Simulation summary

Crystal  Space group  Theory  Remark  Formation energy [eV/atom]
Pb4SSe2Te  F222  DFT-LDA  doubtful: it includes the strain energy of another functional's geometry  -0.4
ordered Zn₀.₄Cd₀.₆S₀.₆Se₀.₄  R3m, #160  PET-OMat-S (machine-learned potential)  -  -0.6
CePtIn₂  Cmcm, #63  optPBE-vdW  doubtful: it includes the strain energy of another functional's geometry  -0.6
Cd5Hg2S6Se  R3m  PET-OMat-S+D3(BJ) (machine-learned potential)  -  -0.5